At the derived from the RPA on the volume (on r2SCAN's orbitals) level, tetragonal CdLiCsTe$_{2}$ [I$\bar{4}$m2, No. 119] shows a RPA mass density of 5.083 g cm⁻³.